harmonic transition-state theory on RPBE//rev-vdW-DF2 run on the reaction cyclo[CH(CH2CH3)CH2CH2CH2CH2CH2]* → cyclo[C(CH2CH3)CH2CH2CH2CH2CH2]* + H* on Mo(110) finished: log10 of the reverse rate constant in s⁻¹ at 300 °C, per site at unit coverages = 3.3, log10 γ at 300 °C, γ = reaction probability per gas-surface collision = -19.9